Calculations on Ga3AlN4 (R3m) with r2SCAN+D3(BJ)-ATM yield a lowest optical phonon at the zone centre (negative if imaginary) of 107.7 cm⁻¹, a mean electronic relative permittivity of 5.104, a long-wavelength refractive index (mean over directions) of 2.259 and a birefringence (extraordinary less ordinary index) of -0.005.

With PET-OMat-S (machine-learned potential), we obtain for W2Co3Al (Cmmm, orthorhombic) (lattice fixed to that of Ti2Co3Al) a lowest optical phonon at the zone centre (negative if imaginary) of 19.55 cm⁻¹.

Calculations on BaSrPdAg (Amm2, orthorhombic) ((001) plane strained biaxially by +2%, remaining dimensions unchanged) with PET-OMat-S (machine-learned potential) yield a lowest optical phonon at the zone centre (negative if imaginary) of 56.97 cm⁻¹.

With PBEsol, we obtain for NaSbSe2 (R-3m, rhombohedral) (+1.5% equibiaxial strain in (11-20)) a lowest optical phonon at the zone centre (negative if imaginary) of 67.58 cm⁻¹.

Calculations on BiMoN3 (Cmcm, orthorhombic) ((001) plane strained biaxially by -3%, remaining dimensions unchanged) with r²SCAN yield a lowest optical phonon at the zone centre (negative if imaginary) of 50.04 cm⁻¹.

With PET-OMAD-S (machine-learned potential), we obtain for RbAgS (P6_3/mmc, hexagonal) a lowest optical phonon at the zone centre (negative if imaginary) of 50.74 cm⁻¹.

Calculations on LiBa2AgAs2 (P-6m2) with PBEsol yield a lowest optical phonon at the zone centre (negative if imaginary) of 66.11 cm⁻¹.

With PET-OMat-S (machine-learned potential), we obtain for Sn3Si6C (Imm2, orthorhombic) (+3% equibiaxial strain in (001)) a lowest optical phonon at the zone centre (negative if imaginary) of -137.1 cm⁻¹.